Ca2Al3Ga5 [Pm] by HSE12+SOC (remark: doubtful: it includes the strain energy of another functional's geometry) -> energy per atom referenced to the C222 atomic arrangement 22.77 meV atom⁻¹
Ga₃Al₃Mn₂ [P2/m] by HSE06 (remark: doubtful: it includes the strain energy of another functional's geometry) -> energy per atom referenced to the C222 atomic arrangement 7.879 meV atom⁻¹
Zn₃STe₂ [I2₁2₁2₁] by HSE06 -> energy per atom referenced to the C222 atomic arrangement 6.331 meV atom⁻¹
Hg₂CdMg₂Te₅ [C222₁] by CAM-B3LYP (remark: doubtful: it includes the strain energy of another functional's geometry) -> energy per atom referenced to the C222 atomic arrangement -0.175 meV atom⁻¹
NiCo₃Lu₂Si₄ [Ibam], Ibam chemical order, 25% hetero-pairs by BEEF-vdW (remark: doubtful: it includes the strain energy of another functional's geometry) -> energy per atom referenced to the C222 atomic arrangement -3.330 meV atom⁻¹